| Formula | Space group | Case | Method | Remark | Mean radial shift ⟨Δr⟩ of the defect's first neighbours (negative if inward) [angstrom] | Maximum atomic displacement in the host lattice [angstrom] |
|---|---|---|---|---|---|---|
| NiCo2O4 | Imma | neutral nickel on the cobalt site (6-fold site), 28-atom simulation cell | r²SCAN | doubtful | 0.044 | 0.049 |
| W3MoS6Se2 | P-6m2 | neutral vacant tungsten site (next to 3 S and 3 Se), 36-atom simulation cell | r2SCAN+rVV10 | - | 0.000 | 0.153 |
| Ba2ZnGa4Si3 | P-4m2 | neutral vacant silicon site (5-fold site), 30-atom simulation cell | r²SCAN | - | -0.043 | 0.086 |
| TiAgCuAl9 | P4mm | neutral vacant aluminum site (next to 2 Ag, 8 Al and 2 Cu), 24-atom simulation cell | r²SCAN | - | -0.072 | 0.558 |